compound & system & functional & remark & result \\
\hline
a Ga vacancy with added H near the interface of amorphous Al2O3 on amorphous InGaZnO4 & 2.2 Å into the amorphous InGaZnO4 from interface 1 & HSE06 hybrid DFT & one site in one model; a metastable level; the passivant doesn't stay bonded at the defect; includes a wider rearrangement of the stack; an unsure charge correction; its depth differs with its charge; this method missed its lab check & defect level (-1/-2) above EV of a-InGaZnO4 1.38 eV \\
near-interface oxygen vacancy in a-SiO2/a-InGaZnO4 & mixed Si/Zn coordination (2 Si, 1 Zn), 1.6 Å inside a-SiO2 from interface 1 & HSE06 hybrid DFT & one site in one model; a metastable level; a nearby site is lower; a lower state of another sort isn't counted; this method missed its lab check & defect level (+1/0) above EV of a-InGaZnO4 1.32 eV; Ec − E(+1/0), amorphous InGaZnO4 1.30 eV; defect level (+1/0) above EV of a-SiO2 1.81 eV; Ec − E(+1/0), amorphous SiO2 5.67 eV \\